Calculated properties

* monoclinic Ba4 Cu2 O3 S3 (space group Cm): PBE (remark: doubtful: the gap is so narrow that the bands may be inverted) mean electron effective mass 0.40 m_e